Computed values

- Si(100) (2×1) reconstructed surface with every dimer atom capped by one H, reaction SiH2I2 → SiH2I* + I* (opening one of the surface's Si-Si bonds), A = 1.18 nm² per cell: optB88-vdW//r2SCAN+rVV10 (remark: r2SCAN+rVV10 missed its lab check on barriers) activation barrier relative to the adsorbed state 1.78 eV, apparent activation energy relative to the separated reactants 1.27 eV